{"formula": "Ti3NbSi8", "sg": "Cm", "xc": "r2SCAN-L", "remark": "doubtful: it includes the strain energy of another functional's geometry", "energy of mixing from NbSi2 and TiSi2 in the Cmcm structure [meV/atom]": -1.016}